Simulation summary

formula	system	functional	remark	trap energy ET − EV for the +1/-1 transition, with respect to the GaN valence band [eV]
Ga on Si's site near the interface of Si3N4 on the polar faces of GaN	5.6 Å into the amorphous Si3N4 from interface 1, the Ga face, (0001), of GaN against Si3N4, at a site bonded to 4 N	HISS	one site in one model; includes a wider rearrangement of the stack; involves a charge at which the stack's own anions bond to each other; its depth differs with its charge; the same calculation in HSE06 missed its lab check	1.98